Computed values

[HSE06] Ni3CoTa4Si4 (space group Pmm2, #25): formation enthalpy = -0.23 eV per atom
[SCAN] Zr2SnSrO6 (space group R3, #146): hole effective mass mh* harmonically averaged over directions = 1.261 m_e